First-principles data

compound; symmetry; functional; result
Sr2Pt2Cd; Immm; r2SCAN+rVV10, harmonic; "r2SCAN frequency of the softest cell-doubling mode (imaginary shown as negative) 25 cm-1; r2SCAN wavenumber of the highest optical mode at Γ excluding the non-analytical term 157 cm-1; lowest zone-centre optical mode frequency calculated with r2SCAN (negative if imaginary) 78 cm-1; avg. phonon freq. (DFT, r2SCAN) 100 cm-1; r2SCAN ZPE 18.5 meV atom⁻¹; upper-to-lower edge frequency ratio of the lowest phonon band gap from dispersion-corrected r2SCAN (1 if no gap) 1"
fcc Au; -; DFT-r2SCAN; formation energy 0.0 eV/atom